| Compound | Space group | Method | Result |
|---|---|---|---|
| NaNiO2 | I-42d, #122 | r2SCAN+U | largest altermagnetic band splitting 0.30 eV; E(lowest non-altermagnetic order) − E(lowest altermagnetic order) 72.4 meV per magnetic atom |
| Fe2VF6 | P42/mnm, #136 | r2SCAN+U | largest altermagnetic band splitting 0.07 eV; mean altermagnetic spin-splitting energy ⟨ΔE⟩ 0.014 eV; E(lowest non-altermagnetic order) − E(lowest altermagnetic order) 6.4 meV per magnetic atom |
| Li2Fe2OSe3 | Pc, #7 | r²SCAN | largest altermagnetic band splitting 0.21 eV; mean altermagnetic spin-splitting energy ⟨ΔE⟩ 0.039 eV; E(lowest non-altermagnetic order) − E(lowest altermagnetic order) 72.9 meV per magnetic atom |
| Na2CuNiF6 | P21/c | r2SCAN+U | largest altermagnetic band splitting 0.14 eV; mean altermagnetic spin-splitting energy ⟨ΔE⟩ 0.031 eV; E(lowest non-altermagnetic order) − E(lowest altermagnetic order) 0.0 meV per magnetic atom |
| Mn(SeH)2 | Fdd2, #43 | r2SCAN+rVV10 | largest altermagnetic band splitting 0.12 eV; mean altermagnetic spin-splitting energy ⟨ΔE⟩ 0.029 eV; E(lowest non-altermagnetic order) − E(lowest altermagnetic order) 36.2 meV per magnetic atom |
| NaMn2CuAs2 | I41md, #109 | r²SCAN | largest altermagnetic band splitting 0.49 eV; mean altermagnetic spin-splitting energy ⟨ΔE⟩ 0.130 eV; E(lowest non-altermagnetic order) − E(lowest altermagnetic order) 5.1 meV per magnetic atom |
| NaMnCl3 | P6322 | r2SCAN+U | largest altermagnetic band splitting 0.23 eV; mean altermagnetic spin-splitting energy ⟨ΔE⟩ 0.033 eV; E(lowest non-altermagnetic order) − E(lowest altermagnetic order) 6.4 meV per magnetic atom |
| FeO | I41/acd, #142 | r2SCAN+U | largest altermagnetic band splitting 0.15 eV; E(lowest non-altermagnetic order) − E(lowest altermagnetic order) 19.2 meV per magnetic atom |
| Co2OCl2 | Fddd, #70 | r2SCAN+U | largest altermagnetic band splitting 0.33 eV; mean altermagnetic spin-splitting energy ⟨ΔE⟩ 0.074 eV; E(lowest non-altermagnetic order) − E(lowest altermagnetic order) 18.6 meV per magnetic atom |
| Mn2SnSeS3 | Amm2 | r²SCAN | largest altermagnetic band splitting 0.30 eV; mean altermagnetic spin-splitting energy ⟨ΔE⟩ 0.070 eV; E(lowest non-altermagnetic order) − E(lowest altermagnetic order) 1.7 meV per magnetic atom |
| CoMoTeO6 | P21212, #18 | r2SCAN+rVV10 | largest altermagnetic band splitting 0.08 eV; mean altermagnetic spin-splitting energy ⟨ΔE⟩ 0.016 eV; E(lowest non-altermagnetic order) − E(lowest altermagnetic order) 0.0 meV per magnetic atom |
| FeClF2 | C2221, #20 | r2SCAN+U | largest altermagnetic band splitting 0.18 eV; mean altermagnetic spin-splitting energy ⟨ΔE⟩ 0.036 eV; E(lowest non-altermagnetic order) − E(lowest altermagnetic order) 28.6 meV per magnetic atom |
| Ni2PdO4 | Cmmm, #65 | r2SCAN+U | largest altermagnetic band splitting 0.57 eV; mean altermagnetic spin-splitting energy ⟨ΔE⟩ 0.092 eV; E(lowest non-altermagnetic order) − E(lowest altermagnetic order) 0.6 meV per magnetic atom |
| Rb2ZnMn2S4 | P42/nnm, #134 | r²SCAN | largest altermagnetic band splitting 0.38 eV; mean altermagnetic spin-splitting energy ⟨ΔE⟩ 0.072 eV; E(lowest non-altermagnetic order) − E(lowest altermagnetic order) 0.4 meV per magnetic atom |
| BaRu2O7 | C2, #5 | r2SCAN+rVV10 | largest altermagnetic band splitting 0.21 eV; mean altermagnetic spin-splitting energy ⟨ΔE⟩ 0.068 eV; E(lowest non-altermagnetic order) − E(lowest altermagnetic order) 1.5 meV per magnetic atom |
| MnFeBr4 | P21212 | r2SCAN+U+rVV10 | largest altermagnetic band splitting 0.33 eV; mean altermagnetic spin-splitting energy ⟨ΔE⟩ 0.046 eV; E(lowest non-altermagnetic order) − E(lowest altermagnetic order) 6.0 meV per magnetic atom |